First-principles data

Within PET-OMAD-S (machine-learned potential), Ge2Sn3 in R3m (+1.5% biaxial strain in the (0001) plane) (remark: without LO-TO splitting) is found to have a maximum zone-center phonon frequency (no LO-TO splitting) of 219 cm-1. MoV2S6 in R-3 (under uniaxial strain of +0.8% in the [11-20] direction) was studied in r2SCAN+rVV10 (remark: without LO-TO splitting), where its maximum zone-center phonon frequency (no LO-TO splitting) equals 443 cm-1. ordered BeSe0.25Te0.75 in P-4m2 (at 6 GPa) was studied in GFN1-xTB (tight binding) (remark: without LO-TO splitting), where its maximum zone-center phonon frequency (no LO-TO splitting) equals 720 cm-1. Ga2AlNP2 in I-4m2 (under uniaxial strain of +3% in the [001] direction) was studied in DFT (PBEsol) (remark: without LO-TO splitting), where its maximum zone-center phonon frequency (no LO-TO splitting) equals 515 cm-1. CdZn3SnO6 in R3m was studied in r2SCAN meta-GGA (remark: without LO-TO splitting), where its maximum zone-center phonon frequency (no LO-TO splitting) equals 619 cm-1. Within HISS, silver thiophosphate in Pmn2_1 (remark: without LO-TO splitting) is found to have a maximum zone-center phonon frequency (no LO-TO splitting) of 577 cm-1. Ba2Hg3Ga in Pmm2 (on the lattice of Ba2Ag3Ga) was studied in PET-OMat-S (machine-learned potential) (remark: without LO-TO splitting), where its maximum zone-center phonon frequency (no LO-TO splitting) equals 162 cm-1. beta-Sn in I41/amd (-0.8% biaxial strain in the (100) plane) was studied in HSE06 hybrid DFT (remark: without LO-TO splitting), where its maximum zone-center phonon frequency (no LO-TO splitting) equals 129 cm-1. In experiments on Sn (β-Sn, I41/amd), the highest zone-centre phonon is 126.6 cm⁻¹ (Γ5 mode, zero-pressure value of fit to pressure data, Raman spectroscopy). Ag2ZnSiS2Se2 in Fmm2 (using the Ag2CdSiS2Se2 cell parameters) was studied in HSE06 hybrid DFT (remark: without LO-TO splitting), where its maximum zone-center phonon frequency (no LO-TO splitting) equals 451 cm-1. Within DFT (PBEsol), half-Heusler TiPtGe in F-43m (remark: without LO-TO splitting) is found to have a maximum zone-center phonon frequency (no LO-TO splitting) of 248 cm-1. CaHfPt2Sn in I-4m2 was studied in PET-OMat-S (machine-learned potential) (remark: without LO-TO splitting), where its maximum zone-center phonon frequency (no LO-TO splitting) equals 175 cm-1. Within DFT (PBEsol), aluminum monotelluride in Fm-3m (under uniaxial strain of -1.5% in the [001] direction) (remark: without LO-TO splitting) is found to have a maximum zone-center phonon frequency (no LO-TO splitting) of 184 cm-1. Within DFT (PBEsol), CsKAuP in P2_1/m (remark: without LO-TO splitting) is found to have a maximum zone-center phonon frequency (no LO-TO splitting) of 311 cm-1. Within EAM (force field), TaMo5 in Cmmm (at 15 GPa) (remark: without LO-TO splitting) is found to have a maximum zone-center phonon frequency (no LO-TO splitting) of 295 cm-1. Ag3Y6Al2In in Immm was studied in DFT (PBEsol) (remark: without LO-TO splitting), where its maximum zone-center phonon frequency (no LO-TO splitting) equals 241 cm-1. Within r2SCAN meta-GGA, LiPbCl3 in Pm (remark: without LO-TO splitting) is found to have a maximum zone-center phonon frequency (no LO-TO splitting) of 353 cm-1. Within HSE06 hybrid DFT, B2 AuMg in Pm-3m (biaxial ε_∥ = +2.25%, (001) plane) (remark: doubtful: the k-mesh, or the interpolation on it, may be too coarse; without LO-TO splitting) is found to have a maximum zone-center phonon frequency (no LO-TO splitting) of 186 cm-1. Within DFT (PBEsol), HfTi4Mn in C2/m (-3.6% biaxial strain in the (001) plane) (remark: without LO-TO splitting) is found to have a maximum zone-center phonon frequency (no LO-TO splitting) of 307 cm-1. MnSnAl in P4_2/mmc (using the MnGaAl cell parameters) was studied in HSE06 hybrid DFT (remark: doubtful; without LO-TO splitting), where its maximum zone-center phonon frequency (no LO-TO splitting) equals 344 cm-1. BeCu2SnTe4 in I-4 was studied in DFT (PBEsol) (remark: without LO-TO splitting), where its maximum zone-center phonon frequency (no LO-TO splitting) equals 437 cm-1. Ta4N3 in I4/mmm (under uniaxial strain of +0.8% in the [001] direction) was studied in r2SCAN meta-GGA (remark: without LO-TO splitting), where its maximum zone-center phonon frequency (no LO-TO splitting) equals 613 cm-1. Within DFT (PBEsol), BaPt2Li4 in I4/mmm (remark: without LO-TO splitting) is found to have a maximum zone-center phonon frequency (no LO-TO splitting) of 425 cm-1. AlGaNP in P1 (+2.25% uniaxial strain along [100]) was studied in r2SCAN meta-GGA (remark: without LO-TO splitting), where its maximum zone-center phonon frequency (no LO-TO splitting) equals 672 cm-1. Within DFT (PBEsol), Ti4MoRu3 in P4/mmm (remark: without LO-TO splitting) is found to have a maximum zone-center phonon frequency (no LO-TO splitting) of 363 cm-1. Within HSE06 hybrid DFT, BaFe2SbAs in I4mm (remark: doubtful: a missing or small moment may come from starting with too little spin, or none; without LO-TO splitting) is found to have a maximum zone-center phonon frequency (no LO-TO splitting) of 322 cm-1. Within DFT (PBEsol), InAl3P2Sb2 in Cm (+1.5% shear strain between [010] and [001]) (remark: without LO-TO splitting) is found to have a maximum zone-center phonon frequency (no LO-TO splitting) of 388 cm-1. CaZn2Ga3 in P6/mmm was studied in DFT (PBEsol) (remark: without LO-TO splitting), where its maximum zone-center phonon frequency (no LO-TO splitting) equals 232 cm-1. Cr3Si-type Nb3Rh was studied in HSE12+SOC (remark: without LO-TO splitting), where its maximum zone-center phonon frequency (no LO-TO splitting) equals 332 cm-1. Within r2SCAN+D3(BJ), Ba2CdH6 in Fm-3m (remark: without LO-TO splitting) is found to have a maximum zone-center phonon frequency (no LO-TO splitting) of 1245 cm-1. Within MACE-MPA-0 (machine-learned potential), MoPd5 in Cmmm (remark: without LO-TO splitting) is found to have a maximum zone-center phonon frequency (no LO-TO splitting) of 197 cm-1. B19 TiPt in Pmma (under uniaxial strain of +3% in the [001] direction) was studied in MEAM (force field) (remark: without LO-TO splitting), where its maximum zone-center phonon frequency (no LO-TO splitting) equals 304 cm-1. lithium stannate in Cmmm (under uniaxial strain of +1.2% in the [100] direction) was studied in r2SCAN meta-GGA (remark: without LO-TO splitting), where its maximum zone-center phonon frequency (no LO-TO splitting) equals 635 cm-1.